First-principles data

According to r2SCAN meta-GGA, AcNiGa2 [Cmmm] has a colour CIELAB (L*) of 74, a colour CIELAB (a*) of 2, a colour CIELAB (b*) of 5 and a colour CIELAB (C*) of 5.
At the r2SCAN meta-GGA level, Sr3Ag8Al3 [No. 12] shows a colour CIELAB (L*) of 84, a colour CIELAB (a*) of 0.00, a colour CIELAB (b*) of 3 and a colour CIELAB (C*) of 3.
At the r2SCAN meta-GGA level, Ni9Ge4B2 [I-42m] shows a colour CIELAB (L*) of 78, a colour CIELAB (a*) of 1, a colour CIELAB (b*) of 6 and a colour CIELAB (C*) of 6.
At the r2SCAN meta-GGA level, Sr2NiPdAl4 [Amm2] shows a colour CIELAB (L*) of 71, a colour CIELAB (a*) of 7, a colour CIELAB (b*) of 1 and a colour CIELAB (C*) of 7.